Calculated properties

Y2Zn2Se (space group R-3m, No. 166)
functional: r2SCAN
incompressibility: 76 GPa

γ-trilithium vanadate
functional: r2SCAN
incompressibility: 67 GPa

CuMnIrS4 (space group Imma, No. 74)
functional: r2SCAN
incompressibility: 103 GPa

Ti2Ni9As (space group P4/mmm)
functional: r2SCAN
incompressibility: 210 GPa

Sc3Ru3GeP2 (space group P-62m, No. 189)
functional: r2SCAN
incompressibility: 179 GPa

ZnSnF4 (space group P1)
functional: r2SCAN
incompressibility: 25 GPa

Rh6IrGa (space group P4/mmm)
functional: r2SCAN
incompressibility: 269 GPa

CuGa2Se4 (space group I-42m, No. 121)
functional: r2SCAN
incompressibility: 44 GPa